First-principles data

orthorhombic CaMgSe2 (space group #38) was studied in BLYP, where its direction-averaged hole mass m_h (harmonic mean) equals 0.415 mₑ.

Neutral In on the P site (site 4 of 4) in monoclinic In7P4As2Sb (space group #8) (42-atom supercell) was studied in DFT (r2SCAN), where its average nearest-neighbor outward relaxation at the defect site equals 0.162 angstrom and its maximum displacement of a host atom from its unrelaxed position equals 0.170 angstrom.

Within DFT (r2SCAN), a neutral Bi vacancy in Pd3AuBi2Sb6 (space group R-3) (48-atom cell) is found to have an average nearest-neighbor outward relaxation at the defect site of -0.209 angstrom and a maximum displacement of a host atom from its unrelaxed position of 0.833 angstrom.

the (110) alpha-zirconium monosilicide surface (slab thickness = 6.6 Å) was studied in SG4, where its workfunction equals 3.85 eV.

Within DFT (PBEsol), Si-site Pd in epsilon-FeSi-type nickel monosilicide (site fraction 1/16) is found to have a N(E) within ~0.4 eV of E_F of 0.333 states/eV per atom.

Within OFR2, In-site Pb (14-fold site) in tetragonal ZrTiPd2Cu2In2 (space group #115) (site fraction 1/8) (remark: doubtful: it includes the strain energy of another functional's geometry) is found to have an energy of substitution of 0.70 eV.

the (110) orthorhombic In2AlAs3 surface (space group #20) (slab thickness = 16.9 Å) was studied in DFT (PBEsol), where its E_surf equals 0.83 J/m2.

Within r2SCAN+rVV10, a 2D sheet of monoclinic WMoS3Te (space group #6) (2 monolayers) is found to have a VBM depth below vacuum of 6.00 eV.

P substituting for O in Ca3BSbO3 (space group P63/mmc) (1 in 18) was studied in DFT (PBEsol), where its calculated largest spacing between adjacent energy levels near the Fermi level equals 1.818 eV and its calculated energy gap between occupied and unoccupied states equals 0.000 eV.

monoclinic GaAl2Te3 (space group #12) was studied in rVV10 (remark: without LO-TO splitting), where its maximum zone-center phonon frequency (no LO-TO splitting) equals 403 cm⁻¹.

Ta-site Zr (next to 12 Co and 4 Ta) in tetragonal Ta3NbCo8 (space group #115) (site fraction 1/6) was studied in r2SCAN+rVV10, where its N(E) within ~0.4 eV of E_F equals 0.996 states/eV per atom, its spin polarisation near the Fermi level equals 1.30 %, its total magnetic moment per cell equals 23.84 μ_B and its largest local magnetic moment (spin contribution) equals 1.497 μ_B.

The (100) surface of LaRhSiN (space group P4/nmm) (4.0 Å film) was studied in hybrid DFT (HSE06), where its N(E) within ~0.2 eV of E_F equals 0.359 states/eV per atom.